Simulation summary

formula & space group & theory & result \\
\hline
ordered MgSe₀.₅S₀.₅ & P3m1 & r2SCAN & in-plane (ab) hole effective mass 1.3 m_0; c-axis hole effective mass 8.7 m_0 \\
Pa₂OF₈ & C2/m & r2SCAN & c-axis hole effective mass 1.8 m_0; a-axis hole mass m_h,a 20 m_0; effective mass of holes in the b direction 37 m_0 \\
Nd₂OSeF₂ & P6₃/m & r2SCAN & in-plane (ab) hole effective mass 12 m_0; c-axis hole effective mass 1.6 m_0 \\
Cs₂RbPb₂Cl₇ & I4/mmm & r2SCAN+rVV10 & in-plane (ab) hole effective mass 0.27 m_0 \\